Computed values

r2SCAN run on Ba2AgRuO6 [Pmmn, orthorhombic] finished: V_zz(Ba) = -7.21 ×10²¹ V/m², η_Q(Ba) = 0.88, magnitude of e²qQ/h at the Ba site = 41.1 MHz, maximum barium nuclear quadrupole resonance (NQR) frequency = 23.1 MHz, V_zz(Ru) = 8.36 ×10²¹ V/m², η_Q(Ru) = 0.14
r2SCAN run on Y10FeCd3 [P6_3/mmc, hexagonal] finished: V_zz(Fe) = 2.42 ×10²¹ V/m², η_Q(Fe) = 0.00, V_zz(Cd) = -4.61 ×10²¹ V/m², η_Q(Cd) = 0.59
r2SCAN+rVV10 run on Ba2RhZnN [P4/mmm, tetragonal] finished: V_zz(Ba) = -22.6 ×10²¹ V/m², η_Q(Ba) = 0.06, magnitude of e²qQ/h at the Ba site = 129 MHz, maximum barium nuclear quadrupole resonance (NQR) frequency = 64.5 MHz, V_zz(Rh) = -15.4 ×10²¹ V/m², η_Q(Rh) = 0.00
r2SCAN+U run on Sr3Mn2NbO9 [P-3m1, trigonal] finished: V_zz(Mn) = -3.13 ×10²¹ V/m², η_Q(Mn) = 0.02, magnitude of e²qQ/h at the Mn site = 25.0 MHz, maximum manganese nuclear quadrupole resonance (NQR) frequency = 7.50 MHz, V_zz(Nb) = -4.87 ×10²¹ V/m², η_Q(Nb) = 0.17
r2SCAN run on ScPd9Sb2 [P4/mmm, tetragonal] finished: V_zz(Sc) = 0.76 ×10²¹ V/m², η_Q(Sc) = 0.00, magnitude of e²qQ/h at the Sc site = 4.06 MHz, maximum scandium nuclear quadrupole resonance (NQR) frequency = 0.870 MHz, V_zz(Sb) = 2.79 ×10²¹ V/m², η_Q(Sb) = 0.00
r2SCAN run on CaNiPdAl5 [Imm2, orthorhombic] finished: V_zz(Ca) = 2.99 ×10²¹ V/m², η_Q(Ca) = 0.16, magnitude of e²qQ/h at the Ca site = 2.95 MHz, maximum calcium nuclear quadrupole resonance (NQR) frequency = 0.630 MHz, V_zz(Ni) = 1.24 ×10²¹ V/m², η_Q(Ni) = 0.03
r2SCAN+rVV10 run on C14H14Cl2Sn [C2/c] finished: V_zz(Sn) = -39.4 ×10²¹ V/m², η_Q(Sn) = 0.29, V_zz(Cl) = 16.0 ×10²¹ V/m², η_Q(Cl) = 0.22, magnitude of e²qQ/h at the Cl site = 31.7 MHz, maximum chlorine nuclear quadrupole resonance (NQR) frequency = 16.0 MHz
r2SCAN+rVV10 run on Y6RuTe5 [C2/m, monoclinic] finished: V_zz(Ru) = -8.41 ×10²¹ V/m², η_Q(Ru) = 0.30, magnitude of e²qQ/h at the Ru site = 93.5 MHz, maximum ruthenium nuclear quadrupole resonance (NQR) frequency = 27.6 MHz
r2SCAN run on Mg3IrBi [Pmma] finished: V_zz(Bi) = 48.2 ×10²¹ V/m², η_Q(Bi) = 0.17, magnitude of e²qQ/h at the Bi site = 492 MHz, maximum bismuth nuclear quadrupole resonance (NQR) frequency = 81.8 MHz
r2SCAN+rVV10 run on C22H30N4O2 [P-1, triclinic] finished: V_zz(O) = 13.6 ×10²¹ V/m², η_Q(O) = 0.50, magnitude of e²qQ/h at the O site = 8.43 MHz, maximum oxygen nuclear quadrupole resonance (NQR) frequency = 2.42 MHz
r2SCAN+rVV10 run on AuBrF2 [Pnna, orthorhombic] finished: V_zz(Br) = -62.1 ×10²¹ V/m², η_Q(Br) = 0.39, magnitude of e²qQ/h at the Br site = 464 MHz, maximum bromine nuclear quadrupole resonance (NQR) frequency = 238 MHz, V_zz(F) = 23.2 ×10²¹ V/m², η_Q(F) = 0.07
r2SCAN run on Na2Rh2GeS6 [C2/m] finished: V_zz(Na) = -0.36 ×10²¹ V/m², η_Q(Na) = 0.24, magnitude of e²qQ/h at the Na site = 0.916 MHz, maximum sodium nuclear quadrupole resonance (NQR) frequency = 0.462 MHz, V_zz(Rh) = 2.48 ×10²¹ V/m², η_Q(Rh) = 0.39
r2SCAN+rVV10 run on AlIrCl6 [C2] finished: V_zz(Al) = 0.34 ×10²¹ V/m², η_Q(Al) = 0.00, magnitude of e²qQ/h at the Al site = 1.19 MHz, maximum aluminum nuclear quadrupole resonance (NQR) frequency = 0.358 MHz
r2SCAN+U run on Sr2V(BO3)2 [R-3m, rhombohedral] finished: V_zz(O) = -6.32 ×10²¹ V/m², η_Q(O) = 0.61, magnitude of e²qQ/h at the O site = 3.91 MHz, maximum oxygen nuclear quadrupole resonance (NQR) frequency = 1.10 MHz
r2SCAN run on sodium arsenide [P6_3/mmc, hexagonal] finished: V_zz(As) = 2.04 ×10²¹ V/m², η_Q(As) = 0.00, magnitude of e²qQ/h at the As site = 15.3 MHz, maximum arsenic nuclear quadrupole resonance (NQR) frequency = 7.66 MHz
r2SCAN+U run on LiBiMnF6 [P-31c, trigonal] finished: V_zz(F) = 6.02 ×10²¹ V/m², η_Q(F) = 0.63